trigonal CaP2Pt2Y [P-3m1]
functional: r2SCAN meta-GGA
principal EFG component V_zz at the P site: -3.74 ×10²¹ V/m²
electric field gradient asymmetry η at the phosphorus nucleus: 0.00

tetragonal Co2CrFe [P4/mmm]
functional: r2SCAN meta-GGA
principal EFG component V_zz at the Cr site: -0.47 ×10²¹ V/m²
electric field gradient asymmetry η at the chromium nucleus: 0.00
magnitude of the Cr quadrupole coupling constant: 1.69 MHz
highest pure quadrupole resonance frequency of chromium: 0.847 MHz
principal EFG component V_zz at the Fe site: -1.81 ×10²¹ V/m²
electric field gradient asymmetry η at the iron nucleus: 0.00